gas-phase reaction Ta(NEt)H3 → Ta(NEt)H2 + H by a collision-limit estimate on PBE0-D3(BJ) (remark: not checked against measurements) → log10 of an upper bound on the high-pressure rate constant in s⁻¹ (200 °C) -18.9, log10 of an upper bound on the high-pressure rate constant in s⁻¹ (300 °C) -12.7, log10 of an upper bound on the high-pressure rate constant in s⁻¹ (400 °C) -8.3
gas-phase reaction Mg(acac)2(OMe2) → Mg(acac)2 + Me2O, acac: acetylacetonato by a collision-limit estimate on PBE0-D3(BJ) (remark: not checked against measurements; at the collision or kT/h limit) → log10 of an upper bound on the high-pressure rate constant in s⁻¹ (200 °C) 13.0
the gas-phase reaction CoF2 → CoF + F by a collision-limit estimate on CCSD(T)//PBE0-D3(BJ) (remark: not checked against measurements; the program warned about an electronic state; a large T1 diagnostic) → log10 of an upper bound on the high-pressure rate constant in s⁻¹ (200 °C) -42.1, log10 of an upper bound on the high-pressure rate constant in s⁻¹ (300 °C) -31.9, log10 of an upper bound on the high-pressure rate constant in s⁻¹ (400 °C) -24.7
the gas-phase reaction Co(C2H4)(CO)2(NO) → Co(C2H4)(CO)(NO) + CO by a collision-limit estimate on ωB97M-V//PBE0-D3(BJ) (remark: not checked against measurements; the functionals disagree widely; spin-contaminated) → log10 of an upper bound on the high-pressure rate constant in s⁻¹ (200 °C) 9.4, log10 of an upper bound on the high-pressure rate constant in s⁻¹ (300 °C) 10.9, log10 of an upper bound on the high-pressure rate constant in s⁻¹ (400 °C) 12.0
gas-phase reaction SiMe3(SiMe3) → SiMe3 + SiMe3 by a collision-limit estimate on r2SCAN-D4//PBE0-D3(BJ) (remark: not checked against measurements) → log10 of an upper bound on the high-pressure rate constant in s⁻¹ (200 °C) -14.1, log10 of an upper bound on the high-pressure rate constant in s⁻¹ (300 °C) -8.2, log10 of an upper bound on the high-pressure rate constant in s⁻¹ (400 °C) -4.1
gas-phase reaction SnMe2(NH2)2 → SnMe(NH2)2 + Me by a collision-limit estimate on CCSD(T)//PBE0-D3(BJ) (remark: not checked against measurements) → log10 of an upper bound on the high-pressure rate constant in s⁻¹ (200 °C) -12.3, log10 of an upper bound on the high-pressure rate constant in s⁻¹ (300 °C) -6.9, log10 of an upper bound on the high-pressure rate constant in s⁻¹ (400 °C) -3.1
gas-phase reaction SnMe3I → SnMe2I + Me by a collision-limit estimate on r2SCAN-D4//PBE0-D3(BJ) (remark: not checked against measurements) → log10 of an upper bound on the high-pressure rate constant in s⁻¹ (200 °C) -9.5, log10 of an upper bound on the high-pressure rate constant in s⁻¹ (300 °C) -4.6, log10 of an upper bound on the high-pressure rate constant in s⁻¹ (400 °C) -1.1
gas-phase reaction BCl2(OPh) → BCl2 + OPh by a collision-limit estimate on ωB97M-V//PBE0-D3(BJ) (remark: not checked against measurements) → log10 of an upper bound on the high-pressure rate constant in s⁻¹ (200 °C) -34.6, log10 of an upper bound on the high-pressure rate constant in s⁻¹ (300 °C) -25.2, log10 of an upper bound on the high-pressure rate constant in s⁻¹ (400 °C) -18.5